First-principles data

Compound; Space group; Theory; Result
potassium tetraperoxotantalate; #121; HSE; "calculated Eg^dir 5.60 eV; bandgap calculated with spin–orbit coupling (SOC) 5.46 eV; calculated Eg^dir (with SOC) 5.60 eV"
SrLa2Sn2; #127; r²SCAN; "shortest Sn–Sn bond length 2.89 Å; minimum strontium–tin bond distance d_min 3.39 Å; minimum lanthanum–tin bond distance d_min 3.42 Å"